Computed values

Sn(100)/LaZn₅(11-21) junction by r2SCAN+rVV10 => work of separation 1.59 J/m², shortest distance across 2.68 Å, contact potential 0.153 eV
Cr₃C₂(001)/cubic CuI(110) junction by r2SCAN+rVV10 (remark: this method failed a lab check: work of separation) => work of separation 1.61 J/m²
ZrTe₂(0001)/LiBr(100) junction by r2SCAN+rVV10 (remark: this method failed a lab check: work of separation) => work of separation 0.209 J/m²
KBiS₂(10-14)/GaAs(110) junction by r2SCAN+rVV10 => work of separation 0.505 J/m², shortest distance across 2.33 Å, interface dipole -1.77 eV
BaSiO₃(001)/KTbS₂(10-14) junction by r2SCAN+rVV10 => work of separation 0.608 J/m², shortest distance across 2.20 Å, interface dipole -1.18 eV
NbAs(001)/Gd₃NbO₇(111) junction, lattice match 4 by r2SCAN+rVV10 (remark: this method failed a lab check: work of separation) => work of separation 0.551 J/m²
Fm-3m Co2MnSi(110) on I-42d ZnSnP2(110) by r2SCAN+rVV10 (remark: this method failed a lab check: work of separation) => work of separation 2.63 J/m²
WO₃(001)/SrCO₃(101) junction by r2SCAN+rVV10 => work of separation 0.423 J/m², shortest distance across 2.32 Å, interface dipole 0.904 eV
cubic CdS(111)A/Cr₂O₃(0001) junction by r2SCAN+rVV10 => work of separation 0.855 J/m², shortest distance across 2.35 Å, interface dipole 0.269 eV
cubic GeTe(100)/cubic GaN(110) junction by r2SCAN+rVV10 => work of separation 1.13 J/m², shortest distance across 1.92 Å, interface dipole -0.227 eV
R-3m GeSb2Te4(0001) on Pmn21 AgCu2PS4(010) by r2SCAN+rVV10 => work of separation 0.282 J/m², shortest distance across 3.53 Å, interface dipole -0.0306 eV
SiSe₂(010)/RbDyO₂(0001) junction by r2SCAN+rVV10 => work of separation 0.200 J/m², shortest distance across 3.70 Å, interface dipole 2.12 eV
CaCO₃(10-11)/ZnO(11-20) junction by r2SCAN+rVV10 => work of separation 0.797 J/m², shortest distance across 1.99 Å, interface dipole -0.882 eV
LaSeF(0001)/Sc₂O₂S(0001) junction, lattice match 2 by r2SCAN+rVV10 => work of separation 0.450 J/m², shortest distance across 2.06 Å, interface dipole -0.192 eV
CuAlSe₂(101)/cubic CdSe(110) junction by r2SCAN+rVV10 => work of separation 0.668 J/m², shortest distance across 2.36 Å, interface dipole 0.303 eV
SrH₂(100)/rhombohedral Al₂O₃(11-23) junction by r2SCAN+rVV10 => work of separation 1.55 J/m², shortest distance across 1.61 Å, interface dipole 0.145 eV
TiAlN₂(001) [rock salt (100)]/Au(100) junction by r2SCAN+rVV10 => work of separation 2.23 J/m², shortest distance across 2.61 Å, contact potential -3.52 eV
OsP₂(101)/Cu₂CdSiTe₄(001) junction by r2SCAN+rVV10 => work of separation 1.38 J/m², shortest distance across 2.32 Å, interface dipole 0.714 eV
Fm-3m SrO(100) on Fm-3m PbSe(110) by r2SCAN+rVV10 => work of separation 0.539 J/m², shortest distance across 2.33 Å, interface dipole -1.32 eV
Pm-3m VTc(111) on Fd-3m SrPd2(111) by r2SCAN+rVV10 => work of separation 2.56 J/m², shortest distance across 2.46 Å, contact potential 1.07 eV
P63/mmc Ti(0001) on R-3c CaCO3(0001) by r2SCAN+rVV10 (remark: this method failed a lab check: work of separation) => work of separation 1.99 J/m²
ScPt₃(100)/body-centered cubic W(100) junction, lattice match 2 by r2SCAN+rVV10 => work of separation 5.04 J/m², shortest distance across 2.49 Å, contact potential 0.792 eV
TiAl₃(112)/LiNbO₃(11-20) junction by r2SCAN+rVV10 (remark: this method failed a lab check: work of separation) => work of separation 1.68 J/m²
CdTe(110)/OsSi(110) junction by r2SCAN+rVV10 => work of separation 1.52 J/m², shortest distance across 2.72 Å, interface dipole -1.32 eV
Pm-3m KMnF3(100) on F-43m InP(100) by r2SCAN+rVV10 => work of separation 0.818 J/m², shortest distance across 2.22 Å, interface dipole -0.531 eV
Co(0001) on top of Ti-terminated PbTiO₃(100) (tetragonal perovskite type) by r2SCAN+rVV10 (remark: this method failed a lab check: a work of adhesion's change between two substrates) => work of separation 1.70 J/m², work of adhesion (at most twice the metal's surface energy) 1.70 J/m², contact angle 110 degrees
P63mc ZnO(11-20) on P-4m2 AlGaAs2(112) [zincblende (110)] by r2SCAN+rVV10 => work of separation 1.16 J/m², shortest distance across 1.81 Å, interface dipole 0.288 eV
Fd-3m Ge(100) on P63/mmc CuAlO2(10-10) by r2SCAN+rVV10 => work of separation 0.686 J/m², shortest distance across 2.01 Å, interface dipole 0.311 eV
AgBr(110)/BaSnO₃(110) junction, lattice match 3 by r2SCAN+rVV10 => work of separation 1.21 J/m², shortest distance across 2.14 Å, interface dipole 0.250 eV
WS₂(0001)/rhombohedral InSe(0001) junction by r2SCAN+rVV10 => work of separation 0.262 J/m², shortest distance across 3.40 Å, interface dipole -0.0307 eV
TaRuSb(110)/SrO(100) junction by r2SCAN+rVV10 => work of separation 1.18 J/m², shortest distance across 1.96 Å, interface dipole 3.16 eV
AgCuS(110)/CuInS₂(110) junction by r2SCAN+rVV10 => work of separation 0.607 J/m², shortest distance across 2.21 Å, interface dipole -0.233 eV